Computed values

r2SCAN with a full core hole predicts that an O atom (of a hydroxyl; neighbours Ga at 1.89 Å (which has 4 O), Ga at 1.89 Å (4 O); H at 1.005 Å; 1.0 Å from the defect) at interstitial H (charge +1; as a hydroxyl; nearest metals Ga at 2.4 Å, Zn at 2.6 Å, Ga at 2.6 Å, Ga at 3.1 Å and Zn at 3.1 Å) in amorphous InGaZnO4 (remark: such values missed their lab check; a learned potential made the glass) has a shift of the onset of the O K-edge absorption (relative to the same atom without the defect) of 1.85 eV and a shift of the centroid of the O K-edge absorption (relative to the same atom without the defect) of 1.25 eV.